rupture of the Hf–N bond of Hf(OH)3-NH2 (a molecular model of the oxidised surface of hafnium nitride) by the HF2⁻ anion in water, 3 additional explicit waters, etchant concentration 1 mol/L, via initial coordination of the entering group to the metal by ωB97M-V/SMD//B3LYP-D4 (remark: this method missed its lab check; includes the metal's uptake of water; the metal may hold too few waters) → Gibbs energy of the product complex relative to the separated reactants (25 °C) -174.4 kJ/mol
Si-O bond breaking by H2F3⁻(aq) in SiO2 modeled as a Si(OSiH3)3-OSiH3 cluster, with 3 extra explicit water molecules and 1 M etchant, via an associative route by r²SCAN-D4/SMD//B3LYP-D4 (remark: this method missed its lab check) → Gibbs energy of the product complex relative to the separated reactants (25 °C) 33.2 kJ/mol